InGaZnO4 in the amorphous state, O atom (bonded to 1 In, 1 Ga and 1 Zn at 1.79 to 2.07 Å), defect-free, melt-quenched sample 1
functional: DFT-r2SCAN
remark: such values missed their lab check; a learned potential made the glass
quadrupole coupling C_Q of ¹⁷O: 5.27 MHz
field-gradient asymmetry η: 0.86

amorphous In-Ga-Zn oxide (In:Ga:Zn = 1:3:2), O atom (bonded to 1 In, 1 Ga and 1 Zn at 1.82 to 2.09 Å), defect-free, quenched sample 2
functional: HSE06 on r2SCAN geometries
remark: such values missed their lab check; a learned potential made the glass
quadrupole coupling C_Q of ¹⁷O: 5.53 MHz

a-In–Ga–Zn–O with cation ratio In:Ga:Zn = 3:1:2, O atom (bonded to 3 In at 2.05 to 2.08 Å), defect-free, melt-quenched sample 2
functional: r2SCAN with semicore states
remark: such values missed their lab check; a learned potential made the glass
quadrupole coupling C_Q of ¹⁷O: 4.40 MHz

a-In–Ga–Zn–O with cation ratio In:Ga:Zn = 2:1:1, O atom (bonded to 3 In and 1 Zn; 2.75 Å from the defect) at an O vacancy holding one H (charge -1; as H on metal; the missing O was bonded to 2 In and 2 Zn; nearest metals Zn at 1.5 Å, In at 2.1 Å, In at 2.2 Å, Zn at 2.4 Å and In at 3.4 Å)
functional: LAK on r2SCAN geometries
remark: such values missed their lab check; a learned potential made the glass; it may ionize in a larger cell; metals trap two of the electrons, and in HSE06 such forms are almost never as stable as charge +1
quadrupole coupling C_Q of ¹⁷O: 1.29 MHz